* TiSi₂O₆ with an amorphous structure, one H2O molecule: r2SCAN on r2SCAN+rVV10 geometries (remark: not checked against measurements; a learned potential made the glass) dissolution energy at the most favourable site (referenced to the free gas, negative for binding, 5-cell median) -0.90 eV
* ZnS (F-43m), sheared along [11-2] on (111), cell otherwise free to relax: HSE06 on r2SCAN geometries (remark: the same calculation in r2SCAN missed its lab check; another distortion may set in much earlier) theoretical strength in shear τth (estimated at the strain of the r²SCAN stress peak) 6.12 GPa